First-principles data

GGA-PBE predicts that LaTaO4 (Cmc21) (+2.4% shear strain between [100] and [010]) (remark: doubtful) has a direction-averaged hole mass m_h (harmonic mean) of 2.857 m₀.
GGA-PBEsol gives RbLi2CuO2 (I4mm) (remark: doubtful) a direction-averaged hole mass m_h (harmonic mean) of 2.401 m₀.
mBJ gives InAl2F9 (P4/mmm) (at 3 GPa) a direction-averaged hole mass m_h (harmonic mean) of 3.629 m₀.
GGA-PBEsol gives ScPb2TaO6 (Pmm2) (-1% biaxial strain in the (001) plane) (remark: doubtful) a direction-averaged hole mass m_h (harmonic mean) of 0.550 m₀.
GGA-PBEsol gives Ge3Si5 (Cm) (-0.75% uniaxial strain along [100]) a direction-averaged hole mass m_h (harmonic mean) of 0.172 m₀, an E_strain of 0.595 meV atom⁻¹ and a σ (uniaxial, tension positive) of -1.215 GPa.
GGA-PBEsol predicts that Sr2HfZrO6 (P4mm) (remark: doubtful) has a direction-averaged hole mass m_h (harmonic mean) of 1.343 m₀.
GGA-PBE predicts that C2SiN4 (Cc) (+2.25% shear strain between [010] and [001]) (remark: doubtful) has a direction-averaged hole mass m_h (harmonic mean) of 1.118 m₀.
optB88-vdW gives CaZnO2 (P-4m2) a direction-averaged hole mass m_h (harmonic mean) of 3.140 m₀.
GGA-PBE predicts that Ba2AlTaO6 (P4/mmm) (remark: doubtful) has a direction-averaged hole mass m_h (harmonic mean) of 1.354 m₀.
vdW-DF-C09 gives alpha-MgH2 (P42/mnm) (at 16 GPa) a direction-averaged hole mass m_h (harmonic mean) of 0.879 m₀.
revTPSS predicts that Sr2HfGeO6 (Fm-3m) (on the lattice of Sr2HfSnO6) (remark: doubtful) has a direction-averaged hole mass m_h (harmonic mean) of 1.202 m₀.
AM05 gives GaBN2 (P3m1) a direction-averaged hole mass m_h (harmonic mean) of 0.700 m₀.
GGA-PBEsol gives CsRbGe2Cl6 (Pm) (remark: doubtful) a direction-averaged hole mass m_h (harmonic mean) of 2.125 m₀.
vdW-DF predicts that ZnNi3O4 (R-3m) (remark: doubtful) has a direction-averaged hole mass m_h (harmonic mean) of 1.529 m₀.
vdW-DF-cx gives BiIn2GaO6 (R3) a direction-averaged hole mass m_h (harmonic mean) of 2.719 m₀.
GGA-PBE predicts that Ca3ZnF8 (Cmmm) (-3.6% biaxial strain in the (100) plane) (remark: doubtful) has a direction-averaged hole mass m_h (harmonic mean) of 3.995 m₀.
TPSS gives pyrochlore Cd2Sb2O7 (remark: doubtful) a direction-averaged hole mass m_h (harmonic mean) of 2.970 m₀.
GGA-PBEsol gives Ba3In2O3Se3 (Imm2) (on the lattice of Ba3In2O3S3) (remark: doubtful) a direction-averaged hole mass m_h (harmonic mean) of 0.544 m₀.
SCAN predicts that ScInGaN3 (P3m1) (-2.4% biaxial strain in the (10-10) plane) (remark: doubtful: the cell isn't fully relaxed) has a direction-averaged hole mass m_h (harmonic mean) of 0.665 m₀, an E_strain of 17.77 meV atom⁻¹ and an average in-plane normal stress (+ tensile, − compressive) of -10.69 GPa.
GGA-PBE gives Sc4InAl2N7 (R3m) a direction-averaged hole mass m_h (harmonic mean) of 0.630 m₀.
GGA-PBEsol gives In2AlGaN4 (Cm) a direction-averaged hole mass m_h (harmonic mean) of 0.282 m₀.
r²SCAN predicts that KPbCl3 (Pm-3m) has a direction-averaged hole mass m_h (harmonic mean) of 0.207 m₀, a shear modulus (VRH average) of 8.94 GPa, a Young's modulus E in the Hill approximation of 23.93 GPa, an elastic stiffness c11 of 59.03 GPa and an elastic stiffness c12 of 7.40 GPa.
r²SCAN predicts that pyrochlore AgTaO3 (Fd-3m) (+2.4% biaxial strain in the (110) plane) (remark: doubtful: the result may have an error that comes from the set-up or the analysis) has a direction-averaged hole mass m_h (harmonic mean) of 1.394 m₀.
GLLB-SC gives Zn3SSe2 (Cmc21) (-3% biaxial strain in the (100) plane) a direction-averaged hole mass m_h (harmonic mean) of 0.370 m₀.